Computed values

According to rMS-RPBEl, C2H12Ga2N2 (space group P21/c) (+2.25% shear strain between [001] and [010]) has an electron band mass of 1.08 m_0.

At the PBEsol level, W2GaC (space group P63/mmc) (on the lattice of Cr2GaC) shows a bulk modulus K of 384 GPa.